Relaxed structures from a DFT study of these cases:
- an O vacancy with added 2 H near the interface of Al2O3 on GaN(0001)
- an O vacancy near the interface of Al2O3 on GaN(0001)

They can include metastable forms and reference structures, such as a clean host or a free molecule. Learned potentials proposed many of the starting structures, and made any amorphous part.

A periodic cell (Al52Ga75H6N75O78), relaxed in r2SCAN:
286
Lattice="11.4785 0 0 -0.4415 11.47 0 -0.3313 -0.3754 23.6772" pbc="T T T"
N 7.86 5.502 0.015
N 0.801 10.09 0.019
N 8.738 2.462 0.097
N 2.523 4.009 0.085
N 10.955 4.791 0.125
N 4.754 6.271 0.149
N 6.962 8.557 0.138
N 6.541 0.175 0.223
N 0.338 1.692 0.181
N 1.686 7.063 0.24
N 3.91 9.366 0.191
N 10.049 7.837 0.269
N 9.162 10.892 0.274
Ga 5.164 1.489 0.68
Ga 2.158 2.194 0.712
Ga 7.354 3.742 0.677
Ga 8.301 0.735 0.85
Ga 10.473 3.007 0.771
Ga 4.315 4.471 0.752
Ga 1.225 5.248 0.814
Ga 9.573 6.011 0.802
Ga 6.557 6.754 0.774
Ga 3.481 7.571 0.822
Ga 0.345 8.36 0.83
Ga 5.675 9.834 0.836
Ga 2.546 10.63 0.754
Ga 10.972 11.341 0.799
Ga 8.687 9.086 0.883
N 5.182 1.444 2.66
N 2.109 2.2 2.672
N 10.495 2.971 2.715
N 7.389 3.732 2.667
N 4.305 4.491 2.706
N 1.222 5.264 2.745
N 9.603 6.017 2.744
N 6.526 6.788 2.726
N 2.537 10.621 2.707
N 10.95 11.373 2.735
N 8.282 0.692 2.772
N 3.434 7.561 2.752
N 0.348 8.331 2.76
N 8.717 9.09 2.8
N 5.646 9.855 2.763
Ga 3.429 0.935 3.347
Ga 5.635 3.216 3.339
Ga 6.503 0.185 3.374
Ga 0.348 1.697 3.36
Ga 8.719 2.485 3.373
Ga 2.546 3.975 3.363
Ga 10.933 4.749 3.386
Ga 7.833 5.498 3.366
Ga 4.758 6.271 3.364
Ga 1.667 7.045 3.395
Ga 10.052 7.803 3.392
Ga 6.951 8.567 3.412
Ga 3.866 9.355 3.378
Ga 0.791 10.111 3.404
Ga 9.173 10.883 3.398
N 6.506 0.172 5.323
N 3.418 0.925 5.307
N 0.337 1.687 5.316
N 8.725 2.463 5.329
N 5.633 3.217 5.301
N 2.535 3.977 5.321
N 10.929 4.743 5.337
N 7.836 5.51 5.32
N 4.749 6.282 5.317
N 1.653 7.037 5.34
N 10.048 7.8 5.342
N 3.859 9.348 5.329
N 0.775 10.098 5.347
N 9.17 10.874 5.345
N 6.952 8.582 5.355
Ga 4.307 4.492 5.936
Ga 11.377 -0.092 5.985
Ga 8.274 0.674 5.967
Ga 5.177 1.439 5.954
Ga 2.095 2.192 5.969
Ga 10.495 2.958 5.974
Ga 7.394 3.731 5.962
Ga 1.212 5.252 5.979
Ga 9.599 6.015 5.97
Ga 6.518 6.79 5.958
Ga 3.419 7.559 5.952
Ga 0.331 8.313 5.985
Ga 8.731 9.085 5.977
Ga 5.621 9.863 5.974
Ga 2.536 10.618 5.978
N -0.098 -0.109 7.943
N 8.266 0.658 7.929
N 5.161 1.437 7.911
N 2.086 2.184 7.938
N 10.498 2.945 7.941
N 7.395 3.73 7.925
N 4.304 4.503 7.894
N 9.589 6.008 7.93
N 6.521 6.809 7.912
N 3.403 7.561 7.907
N 0.324 8.3 7.943
N 8.739 9.08 7.934
N 5.608 9.874 7.937
N 2.52 10.611 7.938
N 1.198 5.247 7.954
Ga 8.725 2.437 8.539
Ga 5.618 3.214 8.515
Ga 2.548 3.969 8.528
Ga 4.747 6.301 8.491
Ga 6.957 8.609 8.528
Ga 6.491 0.195 8.581
Ga 3.41 0.914 8.578
Ga 0.328 1.657 8.602
Ga 10.895 4.736 8.581
Ga 7.823 5.523 8.561
Ga 1.651 7.039 8.565
Ga 10.043 7.778 8.58
Ga 3.84 9.337 8.555
Ga 0.767 10.072 8.599
Ga 9.171 10.87 8.571
N 4.754 6.329 10.433
N 8.73 2.431 10.491
N 5.615 3.222 10.474
N 2.586 3.962 10.504
N 7.784 5.528 10.548
N 10.034 7.743 10.549
N 6.957 8.658 10.481
N 3.823 9.326 10.524
N 9.187 10.873 10.525
N 6.448 0.245 10.565
N 3.386 0.899 10.561
N 0.317 1.613 10.604
N 10.866 4.731 10.587
N 1.656 7.004 10.558
N 0.775 10.002 10.573
Ga 7.394 3.702 11.025
Ga 4.36 4.552 11.022
Ga 1.211 5.195 11.018
Ga 2.084 2.19 11.134
Ga 10.47 2.911 11.128
Ga 6.483 6.868 11.08
Ga 3.426 7.537 11.125
Ga 8.75 9.103 11.083
Ga 5.591 9.911 11.07
Ga 8.265 0.652 11.19
Ga 5.089 1.516 11.212
Ga 0.306 8.222 11.228
Ga 2.506 10.582 11.195
Ga 9.517 6.007 11.269
Ga -0.537 11.26 11.264
H 8.319 0.595 12.729
H 3.565 7.324 12.759
O 7.348 3.319 12.874
O 4.881 4.833 12.857
O 1.228 5 12.899
O 6.517 7.426 12.886
O 9.026 8.966 12.938
O 5.247 9.981 12.916
O 1.839 2.372 12.986
O 4.6 2.11 13.102
O 10.448 2.99 13.11
O -0.288 10.692 13.078
O 2.523 10.78 13.098
O 8.974 6.125 13.165
O 0.185 7.839 13.175
Al 5.713 3.384 13.689
Al 8.135 7.656 13.663
Al 0.603 3.501 13.77
Al 8.796 2.912 13.861
Al 0.792 6.366 13.937
Al 5.467 8.514 13.892
Al 10.551 9.197 14.036
Al 4.071 10.887 14.03
Al 3.862 5.58 14.082
Al 1.091 11.121 14.235
Al 3.041 2.354 14.315
O 8.673 1.375 14.774
O 2.369 6.289 14.837
O -0.317 5.25 14.853
Al 9.316 5.747 14.924
O 4.887 6.891 14.887
O 6.973 8.629 14.948
O 5.612 0.416 14.993
O 4.043 3.97 14.978
O 4.25 9.353 15.046
O 3.185 0.72 15.15
O 0.468 0.798 15.137
O 9.614 7.641 15.127
O 8.889 4.045 15.166
O 0.722 9.642 15.216
O 9.474 10.278 15.196
Al 10.191 0.534 15.339
O 6.536 3.006 15.254
O 1.501 3.109 15.3
H 4.155 7.385 15.286
Al 7.053 1.187 15.586
O 7.407 5.964 15.668
Al 8.044 9.684 15.978
Al 7.413 4.224 16.314
Al 6.685 7.411 16.321
Al 4.562 0.871 16.485
Al 0.71 1.998 16.581
Al 2.263 6.515 16.619
O 7.293 11.108 16.575
Al -0.24 5.071 16.651
O 10.392 1.447 16.815
Al 4.327 4.046 16.759
Al 4.039 9.198 16.783
O 9.635 5.825 16.93
O 2.548 8.236 16.861
Al 0.961 9.207 16.89
O 0.598 6.539 16.986
Al 9.704 7.614 17.062
O 8.037 8.318 17.141
O 6.186 1.455 17.201
O 3.848 2.414 17.199
O 5.308 7.992 17.321
O 5.907 4.56 17.411
O 3.197 5.28 17.429
O 10.763 8.987 17.433
O 0.022 3.552 17.452
O 4.005 10.812 17.471
O 8.508 3.803 17.758
Al 9.608 2.464 17.991
Al 7.185 0.393 18.09
O 1.578 1.409 18.076
O 1.574 9.909 18.459
O 8.535 1.216 18.741
Al 9.048 5.351 18.694
Al 3.288 2.331 18.903
O 9.726 7.239 18.964
Al 5.072 7.677 19.096
Al 10.286 9.354 19.137
Al 1.558 0.02 19.214
O 2.137 3.696 19.298
Al 5.886 4.641 19.26
O 3.763 8.855 19.324
O 8.692 10.158 19.335
O 5.931 10.824 19.253
O -0.607 11.063 19.31
Al 0.327 3.504 19.373
O 10.733 4.987 19.354
Al 2.932 5.328 19.41
O 4.642 6.021 19.431
O 1.704 6.67 19.44
Al 4.119 10.704 19.393
O 10.604 2.22 19.475
O 3.415 0.639 19.587
O 4.778 3.273 19.643
Al 1.958 8.48 19.631
Al 9.885 0.538 19.686
O 7.544 5.223 19.694
Al -0.177 6.682 19.785
O 6.524 8.116 19.894
Al 7.134 9.711 19.869
O 0.138 8.519 20.046
O 1.601 -0.263 21.126
O 6.736 2.109 21.302
O 0.546 3.669 21.282
O 3.044 5.137 21.299
O 3.986 10.631 21.309
O 9.327 0.646 21.402
O 2.068 8.677 21.438
O 5.806 4.778 21.476
O 10.777 6.317 21.512
O 3.398 2.299 21.559
Al 5.231 2.933 21.566
O 8.977 3.868 21.557
O 7.255 9.767 21.628
Al 3.169 0.477 21.702
Al 7.612 5.14 21.663
O 8.026 6.934 21.7
O 4.833 7.661 21.69
O 10.035 9.274 21.694
Al 0.495 9.609 21.768
Al 8.343 2.147 21.896
Al 2.232 3.649 21.893
Al 10.614 4.527 21.942
Al 6.643 8.081 21.896
Al 4.481 5.906 21.977
Al 3.675 9.021 22.035
Al 9.637 7.533 22.127
Al 8.779 10.492 22.142
H -0.013 1.293 22.836
H 6.246 -0.23 22.879
H 1.353 6.706 22.897
N 3.097 0.511 23.649
N 5.263 2.871 23.627

A periodic cell (Al52Ga75H6N75O78), relaxed in r2SCAN:
286
Lattice="11.4785 0 0 -0.4415 11.47 0 -0.3313 -0.3754 23.6772" pbc="T T T"
N 7.859 5.501 0.035
N 0.791 10.093 0.032
N 8.739 2.461 0.108
N 2.524 4.008 0.091
N 10.953 4.792 0.124
N 6.961 8.555 0.146
N 6.539 0.175 0.228
N 0.337 1.692 0.189
N 4.748 6.267 0.162
N 1.685 7.065 0.248
N 3.903 9.37 0.186
N 10.043 7.834 0.286
N 9.151 10.888 0.283
Ga 5.161 1.488 0.675
Ga 2.16 2.196 0.709
Ga 7.354 3.741 0.674
Ga 2.544 10.63 0.744
Ga 8.301 0.736 0.85
Ga 10.475 3.013 0.766
Ga 4.315 4.472 0.754
Ga 1.223 5.248 0.806
Ga 9.575 6.007 0.804
Ga 6.554 6.752 0.77
Ga 3.483 7.575 0.816
Ga 0.342 8.36 0.827
Ga 5.67 9.83 0.823
Ga 10.964 11.34 0.793
Ga 8.683 9.082 0.884
N 5.194 1.446 2.663
N 2.122 2.206 2.676
N 10.513 2.976 2.717
N 7.403 3.732 2.674
N 4.316 4.493 2.715
N 1.237 5.267 2.746
N 6.538 6.788 2.729
N 2.549 10.625 2.707
N 10.964 11.377 2.734
N 8.297 0.695 2.775
N 9.62 6.016 2.752
N 3.446 7.564 2.752
N 0.364 8.332 2.763
N 8.732 9.09 2.805
N 5.657 9.856 2.76
Ga 3.442 0.939 3.345
Ga 5.649 3.219 3.336
Ga 6.516 0.187 3.364
Ga 0.364 1.7 3.357
Ga 8.737 2.489 3.367
Ga 2.559 3.981 3.366
Ga 10.953 4.752 3.388
Ga 7.848 5.501 3.362
Ga 4.771 6.275 3.361
Ga 1.683 7.047 3.397
Ga 10.07 7.804 3.388
Ga 6.965 8.567 3.404
Ga 3.877 9.358 3.37
Ga 0.805 10.114 3.4
Ga 9.191 10.885 3.391
N 6.533 0.181 5.312
N 3.441 0.936 5.304
N 0.369 1.693 5.313
N 8.76 2.472 5.322
N 5.658 3.226 5.297
N 2.56 3.986 5.325
N 10.965 4.75 5.341
N 7.864 5.516 5.315
N 4.774 6.289 5.314
N 1.683 7.042 5.344
N 10.084 7.805 5.337
N 6.983 8.582 5.345
N 3.881 9.353 5.321
N 0.802 10.104 5.344
N 9.207 10.878 5.336
Ga 8.31 0.678 5.943
Ga 4.333 4.502 5.942
Ga -0.066 -0.084 5.988
Ga 5.204 1.448 5.95
Ga 2.124 2.204 5.977
Ga 10.532 2.963 5.973
Ga 7.423 3.735 5.953
Ga 1.247 5.262 5.999
Ga 9.63 6.022 5.963
Ga 6.543 6.79 5.958
Ga 3.451 7.564 5.961
Ga 0.365 8.319 5.991
Ga 8.765 9.088 5.965
Ga 5.65 9.865 5.951
Ga 2.563 10.628 5.975
N -0.043 -0.093 7.944
N 8.327 0.661 7.888
N 5.201 1.449 7.898
N 2.127 2.206 7.938
N 10.555 2.95 7.932
N 7.438 3.732 7.903
N 4.34 4.516 7.89
N 9.633 6.018 7.912
N 6.556 6.804 7.904
N 3.453 7.57 7.91
N 0.374 8.311 7.945
N 8.793 9.084 7.912
N 5.655 9.871 7.892
N 2.558 10.629 7.923
N 1.25 5.263 7.972
Ga 6.55 0.19 8.522
Ga 8.773 2.44 8.513
Ga 5.655 3.234 8.521
Ga 7.869 5.522 8.549
Ga 4.784 6.303 8.532
Ga 7.005 8.611 8.5
Ga 3.887 9.36 8.546
Ga 3.445 0.932 8.582
Ga 0.385 1.67 8.629
Ga 2.603 3.98 8.572
Ga 10.937 4.749 8.577
Ga 1.709 7.061 8.597
Ga 10.092 7.784 8.581
Ga 0.817 10.083 8.614
Ga 9.225 10.874 8.56
N 8.792 2.431 10.441
N 7.026 8.657 10.428
N 6.552 0.223 10.458
N 3.427 0.935 10.543
N 5.657 3.25 10.45
N 2.639 3.975 10.534
N 10.913 4.745 10.542
N 7.847 5.521 10.515
N 4.804 6.334 10.468
N 10.096 7.75 10.538
N 3.881 9.377 10.476
N 9.259 10.877 10.502
N 0.394 1.639 10.637
N 1.728 7.048 10.582
N 0.83 10.026 10.581
Ga 7.446 3.697 11.003
Ga 1.276 5.23 11.036
Ga 5.668 9.91 11.036
Ga 5.21 1.474 11.093
Ga 10.514 2.931 11.112
Ga 6.551 6.866 11.056
Ga 8.801 9.109 11.074
Ga 8.327 0.657 11.158
Ga 2.16 2.227 11.238
Ga 4.402 4.582 11.184
Ga 3.514 7.582 11.199
Ga 2.569 10.616 11.204
Ga 9.569 6.013 11.266
Ga 0.359 8.246 11.251
Ga -0.484 11.277 11.286
H 3.233 5.81 12.556
H 8.401 0.569 12.691
O 7.513 3.206 12.811
O 0.931 5.052 12.833
O 6.555 7.428 12.808
H 3.825 7.959 12.755
O 5.064 1.626 12.945
O 9.066 8.978 12.913
O 5.394 10.025 12.858
O 5.117 4.545 12.953
O 1.9 2.548 13.103
O 10.45 2.945 13.071
O 9.006 6.136 13.116
O -0.25 10.743 13.093
O 2.572 10.902 13.093
O 0.212 7.895 13.172
Al 5.89 3.079 13.571
Al 8.129 7.684 13.645
Al 0.476 3.622 13.797
Al 5.312 8.421 13.813
Al 4.243 11.027 13.84
Al 8.854 2.831 13.884
Al 0.8 6.402 13.942
Al 3.977 5.575 14.025
Al 10.56 9.232 14.051
Al 1.139 11.187 14.291
Al 2.735 2.532 14.685
O 8.653 1.313 14.798
O 2.349 6.256 14.802
O -0.347 5.268 14.852
Al 9.291 5.732 14.9
O 4.987 6.832 14.865
O 6.923 8.61 14.859
O 4.212 9.453 14.897
O 3.863 3.932 15.024
O 5.55 0.418 15.101
O 9.593 7.616 15.099
O 0.393 0.803 15.189
O 3.035 0.868 15.244
O 6.558 2.943 15.228
O 8.937 3.994 15.161
O 0.702 9.691 15.235
O 9.411 10.218 15.222
Al 10.13 0.46 15.412
O 1.22 3.198 15.422
Al 7.027 1.152 15.649
O 7.461 5.909 15.599
Al 7.925 9.615 15.97
Al 6.409 7.262 16.051
Al 7.42 4.202 16.269
Al 4.491 0.855 16.513
Al 2.321 6.523 16.54
Al -0.228 5.036 16.642
Al 4.008 9.172 16.588
O 7.263 11.089 16.607
Al 0.554 1.959 16.67
Al 4.297 4.067 16.753
O 2.507 8.254 16.835
O 10.295 1.365 16.906
Al 0.943 9.194 16.899
O 9.654 5.814 16.957
O 0.677 6.433 17.029
Al 9.588 7.606 17.025
O 7.923 8.24 17.087
O 3.804 2.436 17.228
O 6.136 1.449 17.255
O 5.24 8.005 17.267
O 5.896 4.572 17.363
O 10.741 8.918 17.423
O 3.941 10.75 17.44
O -0.139 3.518 17.535
O 3.2 5.296 17.46
O 8.456 3.8 17.76
Al 9.558 2.472 18.05
Al 7.141 0.38 18.123
O 1.504 1.412 18.116
O 1.538 9.895 18.489
Al 9.024 5.359 18.689
O 8.472 1.217 18.806
Al 3.271 2.342 18.932
O 9.681 7.236 18.993
Al 5.045 7.679 19.014
Al 10.248 9.31 19.114
Al 1.513 0.006 19.229
Al 5.872 4.651 19.21
O 2.102 3.697 19.319
O 8.658 10.131 19.344
Al 4.061 10.655 19.342
O 5.879 10.785 19.253
O -0.647 11.029 19.317
Al 0.28 3.483 19.412
Al 2.904 5.341 19.39
O 4.636 6.023 19.443
O 3.726 8.814 19.404
O 10.555 2.194 19.542
O 10.671 4.965 19.456
O 1.663 6.659 19.499
O 3.387 0.63 19.579
Al 9.844 0.506 19.694
O 4.779 3.282 19.652
O 7.518 5.206 19.706
Al 1.925 8.461 19.651
Al -0.21 6.675 19.798
O 6.468 8.089 19.904
Al 7.093 9.676 19.853
O 0.098 8.516 20.069
O 1.568 -0.254 21.142
O 6.718 2.092 21.338
O 0.532 3.643 21.317
O 3.034 5.133 21.307
O 3.956 10.63 21.311
O 9.303 0.624 21.424
O 5.794 4.77 21.524
O 10.774 6.328 21.55
O 2.026 8.674 21.468
O 3.394 2.295 21.558
Al 5.224 2.942 21.553
O 8.954 3.861 21.583
O 7.227 9.748 21.623
Al 3.158 0.47 21.683
Al 7.593 5.131 21.652
O 8.008 6.924 21.715
O 4.817 7.652 21.746
O 10.012 9.268 21.735
Al 0.462 9.606 21.763
Al 8.335 2.135 21.896
Al 2.227 3.648 21.887
Al 10.597 4.533 21.92
Al 6.615 8.065 21.882
Al 4.469 5.902 21.974
Al 3.654 9.014 22.009
Al 9.618 7.529 22.137
Al 8.745 10.473 22.144
H -0.011 1.295 22.845
H 6.243 -0.227 22.884
H 1.349 6.713 22.904
N 5.258 2.869 23.649
N 3.092 0.515 23.653

A periodic cell (Al52Ga75H6N75O78, charge +1, net moment 1 μB), relaxed in r2SCAN:
286
Lattice="11.4785 0 0 -0.4415 11.47 0 -0.3313 -0.3754 23.6772" pbc="T T T"
N 7.858 5.501 0.038
N 0.79 10.093 0.033
N 8.737 2.462 0.108
N 2.523 4.008 0.089
N 10.951 4.792 0.122
N 6.961 8.555 0.148
N 6.539 0.176 0.229
N 0.336 1.692 0.189
N 4.747 6.266 0.162
N 1.684 7.065 0.248
N 3.903 9.37 0.186
N 10.042 7.834 0.288
N 9.15 10.889 0.284
Ga 5.159 1.488 0.669
Ga 2.159 2.196 0.702
Ga 7.352 3.741 0.669
Ga 4.313 4.472 0.749
Ga 2.543 10.63 0.738
Ga 8.3 0.737 0.845
Ga 10.474 3.014 0.76
Ga 1.222 5.248 0.8
Ga 9.573 6.007 0.799
Ga 6.552 6.752 0.766
Ga 3.483 7.576 0.81
Ga 0.341 8.36 0.823
Ga 5.668 9.83 0.818
Ga 10.964 11.34 0.789
Ga 8.681 9.084 0.88
N 5.193 1.445 2.664
N 2.122 2.205 2.675
N 10.512 2.976 2.717
N 7.403 3.732 2.675
N 4.315 4.493 2.715
N 1.236 5.267 2.745
N 6.537 6.788 2.73
N 2.548 10.624 2.707
N 10.963 11.377 2.735
N 8.296 0.695 2.775
N 9.62 6.016 2.753
N 3.445 7.563 2.752
N 0.363 8.332 2.763
N 8.731 9.091 2.806
N 5.656 9.856 2.759
Ga 3.442 0.937 3.341
Ga 5.649 3.217 3.331
Ga 6.516 0.187 3.361
Ga 0.364 1.699 3.353
Ga 8.738 2.489 3.363
Ga 2.559 3.979 3.361
Ga 10.953 4.751 3.384
Ga 7.849 5.5 3.358
Ga 4.771 6.274 3.357
Ga 1.683 7.046 3.393
Ga 10.07 7.803 3.384
Ga 6.965 8.567 3.4
Ga 3.877 9.357 3.366
Ga 0.805 10.112 3.397
Ga 9.191 10.885 3.387
N 6.531 0.182 5.312
N 3.439 0.937 5.303
N 0.367 1.693 5.313
N 8.758 2.473 5.321
N 5.656 3.227 5.296
N 2.557 3.986 5.324
N 10.963 4.751 5.341
N 7.862 5.517 5.314
N 4.772 6.29 5.313
N 1.681 7.042 5.344
N 10.082 7.806 5.336
N 6.982 8.583 5.344
N 3.879 9.354 5.32
N 0.8 10.104 5.344
N 9.205 10.879 5.336
Ga 8.307 0.681 5.944
Ga 5.2 1.45 5.949
Ga 4.33 4.504 5.94
Ga -0.069 -0.081 5.989
Ga 2.121 2.205 5.977
Ga 10.529 2.965 5.974
Ga 7.42 3.738 5.951
Ga 1.244 5.263 5.999
Ga 9.627 6.024 5.964
Ga 6.54 6.793 5.957
Ga 3.447 7.566 5.96
Ga 0.361 8.321 5.991
Ga 8.762 9.091 5.965
Ga 5.646 9.868 5.951
Ga 2.56 10.63 5.975
N -0.043 -0.093 7.945
N 8.325 0.661 7.89
N 5.199 1.449 7.896
N 2.125 2.206 7.938
N 10.554 2.95 7.932
N 7.437 3.732 7.9
N 4.338 4.517 7.887
N 9.632 6.018 7.912
N 6.556 6.805 7.902
N 3.45 7.57 7.908
N 0.373 8.31 7.945
N 8.792 9.085 7.912
N 5.653 9.872 7.893
N 2.556 10.628 7.923
N 1.249 5.263 7.971
Ga 6.548 0.191 8.53
Ga 8.773 2.44 8.518
Ga 5.656 3.234 8.522
Ga 4.785 6.301 8.534
Ga 7.005 8.61 8.505
Ga 3.446 0.93 8.586
Ga 0.385 1.669 8.635
Ga 2.604 3.978 8.574
Ga 10.936 4.747 8.582
Ga 7.87 5.522 8.554
Ga 1.708 7.059 8.601
Ga 10.092 7.782 8.587
Ga 3.887 9.356 8.55
Ga 0.816 10.081 8.619
Ga 9.225 10.873 8.565
N 8.79 2.432 10.444
N 5.655 3.255 10.446
N 7.024 8.661 10.429
N 6.545 0.227 10.463
N 3.425 0.933 10.543
N 2.638 3.975 10.532
N 10.91 4.745 10.544
N 7.846 5.523 10.515
N 4.804 6.338 10.464
N 10.094 7.749 10.539
N 3.878 9.375 10.476
N 9.258 10.877 10.504
N 0.392 1.638 10.637
N 1.726 7.046 10.58
N 0.828 10.023 10.581
Ga 7.442 3.702 11.011
Ga 1.272 5.229 11.04
Ga 5.661 9.913 11.046
Ga 5.201 1.485 11.108
Ga 10.512 2.931 11.122
Ga 6.549 6.868 11.063
Ga 8.798 9.112 11.085
Ga 8.322 0.66 11.165
Ga 2.158 2.227 11.244
Ga 4.398 4.589 11.189
Ga 3.509 7.58 11.205
Ga 2.565 10.616 11.211
Ga 9.566 6.014 11.277
Ga 0.356 8.246 11.262
Ga -0.486 11.279 11.296
H 3.235 5.808 12.544
H 8.397 0.556 12.696
O 7.51 3.208 12.813
O 0.942 5.049 12.835
O 6.561 7.432 12.81
H 3.821 7.948 12.758
O 5.034 1.679 12.944
O 5.135 4.581 12.946
O 9.069 8.974 12.916
O 5.382 10.02 12.863
O 1.899 2.543 13.099
O 10.451 2.946 13.071
O 9.009 6.133 13.118
O -0.249 10.739 13.094
O 2.567 10.888 13.092
O 0.215 7.888 13.171
Al 5.883 3.106 13.584
Al 8.135 7.681 13.656
Al 0.479 3.621 13.806
Al 5.324 8.418 13.827
Al 8.852 2.833 13.888
Al 0.804 6.398 13.948
Al 4.224 10.997 13.866
Al 3.987 5.581 14.033
Al 10.562 9.226 14.063
Al 1.136 11.183 14.299
Al 2.749 2.52 14.675
O 8.655 1.309 14.79
O 2.363 6.254 14.794
O -0.34 5.257 14.851
Al 9.297 5.729 14.906
O 4.996 6.834 14.87
O 6.928 8.612 14.863
O 4.212 9.442 14.907
O 3.883 3.925 15.009
O 5.553 0.42 15.086
O 9.599 7.616 15.097
O 0.396 0.799 15.191
O 3.042 0.85 15.232
O 6.566 2.947 15.229
O 8.942 3.993 15.165
O 0.699 9.68 15.233
O 9.413 10.219 15.224
Al 10.131 0.462 15.415
O 1.239 3.19 15.419
Al 7.029 1.15 15.643
O 7.468 5.911 15.595
Al 7.929 9.617 15.975
Al 6.421 7.265 16.064
Al 7.424 4.204 16.272
Al 4.498 0.852 16.51
Al 2.33 6.525 16.536
Al -0.221 5.042 16.645
Al 4.012 9.169 16.602
O 7.265 11.091 16.606
Al 0.559 1.963 16.671
Al 4.301 4.064 16.748
O 2.514 8.253 16.837
O 10.297 1.377 16.902
Al 0.943 9.183 16.898
O 9.659 5.814 16.954
O 0.679 6.451 17.004
Al 9.592 7.605 17.029
O 7.924 8.236 17.086
O 6.137 1.448 17.247
O 3.803 2.433 17.215
O 5.246 8.003 17.273
O 5.897 4.575 17.358
O 10.738 8.92 17.423
O 3.945 10.751 17.441
O -0.123 3.525 17.534
O 3.199 5.29 17.454
O 8.459 3.804 17.762
Al 7.14 0.382 18.122
O 1.513 1.414 18.116
Al 9.555 2.473 18.051
O 1.538 9.892 18.486
Al 9.025 5.36 18.691
O 8.472 1.217 18.805
Al 3.261 2.337 18.918
O 9.682 7.232 18.991
Al 5.046 7.679 19.02
Al 10.251 9.316 19.113
Al 1.515 0.004 19.226
Al 5.87 4.649 19.204
O 2.103 3.696 19.323
O 8.66 10.131 19.349
Al 4.064 10.656 19.344
O 5.88 10.788 19.253
O -0.646 11.033 19.314
Al 0.281 3.484 19.411
Al 2.903 5.341 19.388
O 4.634 6.022 19.443
O 3.728 8.815 19.406
O 10.555 2.197 19.539
O 10.671 4.965 19.459
O 1.659 6.659 19.49
O 3.387 0.629 19.582
O 4.778 3.279 19.645
Al 1.925 8.46 19.649
Al 9.846 0.509 19.694
O 7.516 5.207 19.705
Al -0.211 6.676 19.801
O 6.47 8.091 19.908
Al 7.093 9.679 19.856
O 0.096 8.518 20.07
O 1.568 -0.257 21.142
O 6.715 2.088 21.341
O 0.53 3.64 21.319
O 3.031 5.135 21.307
O 3.958 10.631 21.314
O 9.305 0.626 21.426
Al 5.221 2.941 21.539
O 5.792 4.767 21.526
O 2.025 8.67 21.468
O 3.397 2.296 21.562
O 8.951 3.861 21.584
Al 7.591 5.131 21.644
O 10.774 6.33 21.553
O 7.226 9.749 21.627
Al 3.159 0.47 21.676
O 8.007 6.922 21.718
O 4.818 7.651 21.748
O 10.013 9.268 21.741
Al 0.461 9.604 21.758
Al 8.334 2.135 21.892
Al 2.226 3.647 21.88
Al 10.595 4.533 21.913
Al 6.615 8.065 21.878
Al 4.469 5.902 21.969
Al 3.653 9.013 22.004
Al 9.617 7.53 22.136
Al 8.745 10.474 22.142
H -0.013 1.295 22.844
H 6.243 -0.226 22.884
H 1.348 6.714 22.904
N 3.092 0.515 23.654
N 5.258 2.868 23.652
